Compound	Symmetry	System	Theory	Remark	Result
AlCuSiTe4	I-4, #82	(001) in-plane biaxial strain of -3%, no out-of-plane cell relaxation	PET-OMAD-S (machine-learned potential)	-	energy relative to the unstrained cell 11.90 meV/atom; mean in-plane stress, positive in tension -2.402 GPa
Nb4VRh5	P4/mmm	+1.5% biaxial strain in the (001) plane, other dimensions held	PET-OMat-S (machine-learned potential)	-	energy relative to the unstrained cell 9.069 meV/atom; mean in-plane stress, positive in tension 6.042 GPa
lanthanum tantalum niobium oxide La2TaNbO8	C2, #5	(100) biaxial strain, ε = -0.75%	DFT-PBEsol	-	energy relative to the unstrained cell 1.042 meV/atom; mean in-plane stress, positive in tension -1.604 GPa
Y-Fe-In compound Y2Fe2In	Cmmm, #65	(010) biaxial strain, ε = -0.8%	SevenNet-l3i5 (machine-learned potential)	-	energy relative to the unstrained cell 0.826 meV/atom; mean in-plane stress, positive in tension -0.780 GPa
Ga6AlBN4As4	P1	+1.5% biaxial strain in the (001) plane	DFT-r2SCAN	-	energy relative to the unstrained cell 4.840 meV/atom; mean in-plane stress, positive in tension 3.310 GPa
molybdenum chromium germanide MoCr2Ge	Ama2, #40	(010) in-plane biaxial strain of -3%, no out-of-plane cell relaxation	DFT-r2SCAN	doubtful	energy relative to the unstrained cell 47.10 meV/atom
Pt3SnS3Se5	Pm, #6	(001) biaxial strain, ε = +1%	r2SCAN+D3(BJ)	-	energy relative to the unstrained cell 2.266 meV/atom; mean in-plane stress, positive in tension 1.677 GPa
ruthenium cobalt nickel silicide RuCoNi2Si8	R-3m, #166	ε_[1-100] = -2%, uniaxial	MACE-MPA-0 (machine-learned potential)	-	energy relative to the unstrained cell 1.646 meV/atom; uniaxial stress, positive in tension -1.919 GPa
lanthanum oxyorthosilicate (La2SiO5)	C2/c, #15	(001) biaxial strain, ε = -3%	r2SCAN+SOC	-	energy relative to the unstrained cell 10.47 meV/atom; mean in-plane stress, positive in tension -3.241 GPa
PtN2O2	R-3m, #166	under uniaxial strain of +2.4% in the [1-100] direction, other dimensions fixed	MACE-MPA-0+D3(BJ) (machine-learned potential)	doubtful: it relaxed to a cell whose proportions differ from the given one's by over 8%	energy relative to the unstrained cell 4.887 meV/atom; uniaxial stress, positive in tension 4.324 GPa
scandium telluride ScTe2	Immm, #71	ε_[010] = +0.5%, uniaxial	DFT-PBEsol	doubtful	energy relative to the unstrained cell 0.226 meV/atom
Hf-Mn-Pd compound Hf3MnPd12	P4/mmm, #123	[001], [110] shear strain component = +3%	MACE-MPA-0 (machine-learned potential)	-	energy relative to the unstrained cell 4.658 meV/atom; shear stress 3.104 GPa
scheelite calcium tungstate	-	under uniaxial strain of +3% in the [001] direction, other dimensions fixed	DFT-r2SCAN	-	energy relative to the unstrained cell 3.997 meV/atom; uniaxial stress, positive in tension 3.619 GPa
Fe14CoNi	I4/mmm	+2% biaxial strain in the (001) plane, other dimensions held	MEAM (force field)	-	energy relative to the unstrained cell 10.71 meV/atom; mean in-plane stress, positive in tension 6.992 GPa
In4ZnP4Se	R3m, #160	(0001) in-plane biaxial strain of +2.4%, no out-of-plane cell relaxation	PET-OMat-S (machine-learned potential)	-	energy relative to the unstrained cell 12.21 meV/atom; mean in-plane stress, positive in tension 2.980 GPa
lead bismuth sulfide PbBi2S4	R-3m, #166	(0001) biaxial strain, ε = -1%	rev-vdW-DF2	-	energy relative to the unstrained cell 1.583 meV/atom; mean in-plane stress, positive in tension -0.933 GPa
cinnabar-type mercuric oxide	-	(10-10) biaxial strain, ε = -1.5%	rev-vdW-DF2	-	energy relative to the unstrained cell 1.861 meV/atom; mean in-plane stress, positive in tension -1.032 GPa
Sc4As2Se3	C2/m, #12	ε_[010] = +3%, uniaxial	SG4	-	energy relative to the unstrained cell 5.444 meV/atom; uniaxial stress, positive in tension 2.675 GPa
tin lead silicide SnPb2Si13	P-42m, #111	(001) biaxial strain, ε = +2.4%	PET-MAD-S 1.6 (machine-learned potential)	-	energy relative to the unstrained cell 9.468 meV/atom; mean in-plane stress, positive in tension 2.685 GPa
ZrAu4	I4/m	+2% biaxial strain in the (001) plane, other dimensions held	EAM (force field)	-	energy relative to the unstrained cell 11.72 meV/atom; mean in-plane stress, positive in tension 4.789 GPa
SrZnBiF	P4/nmm	+1.5% biaxial strain in the (001) plane	N12	-	energy relative to the unstrained cell 2.212 meV/atom; mean in-plane stress, positive in tension 1.169 GPa
calcium bismuth oxide Ca5Bi2O2	P4/mmm, #123	(001) biaxial strain, ε = +3.6%	PBEsol+D3	-	energy relative to the unstrained cell 24.34 meV/atom; mean in-plane stress, positive in tension 4.390 GPa
rock-salt cadmium telluride	Fm-3m, #225	under uniaxial strain of +1.6% in the [001] direction, other dimensions fixed	CHGNet 0.3.0 (machine-learned potential)	-	energy relative to the unstrained cell 1.199 meV/atom; uniaxial stress, positive in tension 0.661 GPa
tin lead silicide Sn2Pb3Si3	Amm2, #38	(001) biaxial strain, ε = -0.75%	DFT-r2SCAN	-	energy relative to the unstrained cell 0.795 meV/atom; mean in-plane stress, positive in tension -0.556 GPa